Task: estimate the TASK on r2SCAN geometries result for heavily doped InGaZnO₄ (R3m) in which 3.1×10²¹ aluminum atoms per cm³ replace 25% of the indium atoms (ordered uncharged dopants in a crystal with separate gallium and zinc layers, r2SCAN-optimized lattice of the undoped material, spin-orbit effects ignored) (remark: not checked against measurements).
Answer: valence-band shift ΔEv relative to the undoped crystal, aligned at the host cores 0.047 eV, spectral weight retained by the valence band edge 97 %, proportion of the VBM wavefunction residing on Al 0.0 %, shift of the conduction band minimum on doping, referenced to the host atomic cores 0.101 eV, spectral weight PKm(k) of the conduction band edge state 99 % and Al contribution to the conduction band minimum 2.1 %

Task: estimate the PBE0-D3(BJ)//ωB97X-D3(BJ) result for gaseous Fe(CO) (name: carbonyliron) (remark: a ground state's spin is unsure; the neutral has a lower form).
Answer: adiabatic ionization energy (AIE) 6.71 eV

Q: What does DFT-r2SCAN give for an O atom (bonded to 2 In, 1 Ga and 1 Zn at 1.91 to 2.49 Å) in amorphous In-Ga-Zn oxide (In:Ga:Zn = 1:2:1) (defect-free, quenched sample 4) (remark: such values missed their lab check; a learned potential made the glass; the sign means little, as η is near 1)?
A: The oxygen-17 quadrupolar coupling C_Q is -3.08 MHz and the asymmetry parameter η of the electric field gradient tensor is 0.98.

Q: What does LAK on r2SCAN geometries give for an In atom (bonded to 6 O at 2.05 to 2.41 Å) in non-crystalline In–Ga–Zn oxide with [In]:[Ga]:[Zn] = 2:2:1 (quenched structure 8, no defects) (remark: such values missed their lab check, which had only other elements; a learned potential made the glass)?
A: The indium-115 quadrupolar coupling C_Q is -250 MHz.

Task: estimate the TASK on r2SCAN geometries result for zinc-doped GaAs (F-43m) with a dopant concentration of 8.1×10²⁰ atoms/cm³ (3.7% of the gallium replaced) (periodic neutral impurities, r2SCAN lattice of the undoped host, spin-orbit coupling neglected) (remark: not checked against measurements).
Answer: energy of the L valley above the CBM (undoped) 0.337 eV and Δ(EL − Ec) of the L conduction valley on doping 0.004 eV

Task: estimate the DFT-PBEsol result for wurtzite-type GaN with calcium substituted on 8.33% and silicon on 8.33% of the cation sites ((0001) film, -2% biaxial strain, one Ga₄₀Ca₄Si₄N₄₈ SQS, single-domain) (remark: not checked against measurements).
Answer: piezoelectric constant e33 0.45 C/m², piezoelectric constant e31 -0.55 C/m², piezoelectric constant e15 -0.46 C/m² and piezoelectric modulus e31,f of a laterally clamped film -0.69 C/m²

Q: What does DFT-r2SCAN give for an In atom (bonded to 4 O; 3.57 Å from the defect) at an O vacancy holding one H (charge +1; as H on metal; the missing O was bonded to 3 In; nearest metals In at 2.0 Å, In at 2.1 Å, In at 2.8 Å, In at 3.3 Å and In at 3.7 Å) in amorphous In-Zn oxide (In:Zn = 2:1) (remark: such values missed their lab check, which had only other elements; a learned potential made the glass)?
A: The indium-115 quadrupolar coupling C_Q is -279 MHz and the asymmetry parameter η of the electric field gradient tensor is 0.76.

Task: estimate the r2SCAN + T-matrix and Boltzmann transport result for C on Al's site in wurtzite AlN in P63mc (neutral, 1 unpaired electron, C relaxed off the site, 1e20 defects/cm³) (remark: this method missed its lab check; leaves out scattering by the defect's spin or reorientation).
Answer: in-plane (⊥ c) lattice thermal conductivity at room temperature 200 W m-1 K-1 and lattice thermal conductivity along the c axis at room temperature 189 W m-1 K-1

Task: estimate the transition-state theory on rev-vdW-DF2//r2SCAN+rVV10 result for the reaction [C2H5O]* + HfCl4 → Cl* + [C2H5O]HfCl3 at a full inhibitor layer of ethanol (bound by EtOH → C2H5O* + ½ H2; 4.7 per nm²) on Cu (111), bare (1.48 nm² supercell, gas pressure 10 Pa) (remark: not checked against measurements; a lower path may exist; from a constrained structure, not a true saddle; the top may be a constrained point on the way into the layer; with estimated vibrations).
Answer: log k (base 10, k in s⁻¹) for the surface reaction from the adsorbed state at 250 °C 9.4

Task: estimate the DFT-HSE06 result for wurtzite Al₀.₆₇Sc₀.₃₃N in which Ti replaces 4.17% of the cations and C replaces 4.17% of the anions (fully relaxed Al₃₀Sc₁₆Ti₂C₂N₄₆ supercell, one special quasi-random structure) (remark: the same calculation in r2SCAN+rVV10 missed its lab check).
Answer: square of the thickness-mode electromechanical coupling factor kt 23.1 %

Task: estimate the PBE0-D3(BJ)/SMD//B3LYP-D4 result for the aqueous cleavage of the Si-O bond of Si(OPO(OH)2)(OSiH3)2-OSiH3 (a cluster model of SiO2) by water (+3 explicit H2O, pure H2O, associative) (remark: this method missed its lab check).
Answer: complexation free energy at 25 °C (reactant complex minus separated reactants) -27.8 kJ mol⁻¹, Gibbs free energy of the first transition state (Si-O bond formation) relative to the separated reactants at 25 °C 22.6 kJ mol⁻¹, ΔG for forming the first intermediate, an adduct, from the separate reactants at 25 °C 20.3 kJ mol⁻¹, relative free energy of the second transition structure (H transfer) at 25 °C, with the sum of the isolated reactants set to zero 21.6 kJ mol⁻¹, relative Gibbs energy of the adduct INT2 (25 °C, separated reactants as zero) 18.5 kJ mol⁻¹ and Gibbs free energy change for forming the third intermediate (adduct) from the isolated reactants at 25 °C 34.7 kJ mol⁻¹

Q: What does scalar-relativistic r2SCAN give for an isolated B⁰–Mg⁰ atom pair (Mg → B (at rest), vs. E_lab, classical scattering on the repulsive part of V(r), lowest state found) (remark: not checked against measurements)?
A: The elastic stopping cross section at 325 eV is 219 eV Å², the elastic stopping cross section at 975 eV is 319 eV Å², the elastic stopping cross section at 3248 eV is 411 eV Å² and the elastic stopping cross section at 9745 eV is 400 eV Å².

Task: estimate the r2SCAN+rVV10 result for one Ag atom on free-standing nanoporous graphene with a pore made by removing one carbon hexagon, its 6 rim atoms replaced by O (remark: this method missed its lab check).
Answer: binding energy at the most stable site, relative to the free atom (positive = bound) 0.34 eV, saddle-point energy for permeation relative to the free atom -0.24 eV, formation energy at the most stable site, referenced to bulk Ag 2.82 eV, ΔETS for passing through the sheet (ref. bulk Ag) 2.93 eV, energy at the global minimum site vs. adatom on the pristine sheet -0.07 eV and transition-state energy of through-layer migration, adatom on the pristine layer as reference 0.04 eV

Task: estimate the PBE0-D3(BJ)//ωB97X-D3(BJ) result for the gas-phase dissociative ionization e⁻ + SiMe2(OiPr) → SiMe2 + OiPr⁺ (rearranged) + 2 e⁻ (remark: not checked against measurements).
Answer: 0 K thermochemical limit for the reaction 9.48 eV

Task: estimate the r2SCAN-D4//ωB97X-D3(BJ) result for gaseous NiO2⁻ (quartet, anion of: nickel dioxide) (remark: the doublet is spin-contaminated, so the true gap may differ much; a ground state's spin is unsure).
Answer: electronic energy of the S = 1/2 state relative to the S = 3/2 state 0.04 eV

Q: What does ωB97X-D3(BJ) give for the reactant complex of the gas-phase insertion Pt(CH3)2(cod) + SiCl2 → Pt(SiCl2CH3)(CH3)(cod) (singlet; cod: 1,5-cyclooctadiene)?
A: The S − ΣS(free reactants) at 298 K, 1 bar is -175.8 J/(mol K) and the sum of Hirshfeld charges on the atoms of the first reactant is 0.24 e.